Calculated properties

crystal & space group & method & remark & maximum zone-center phonon frequency (no LO-TO splitting) [1/cm] \\
\hline
Zn$_4$HgS$_4$Te & Imm2, no. 44 & PET-OMat-S (machine-learned potential) & without LO-TO splitting & 297 \\